DFT results

With r2SCAN+rVV10, we obtain for Ca-doped polar orthorhombic Hf0.5Zr0.5O2 (Pca2₁) with Ca on 6.25% of cation sites and charge-compensating vacancies on 3.12% of O sites (epitaxially strained to the (111) plane of the polar phase at -2% biaxial strain, in its own lowest-energy orientation, single Hf15Zr15Ca2O62 SQS) an effective coordination number of Ca of 6.0, a mean bond length around Ca of 2.292 angstrom, an effective coordination number of Hf of 6.6, a mean bond length around Hf of 2.111 angstrom, an effective coordination number of Zr of 6.5 and a mean bond length around Zr of 2.126 angstrom.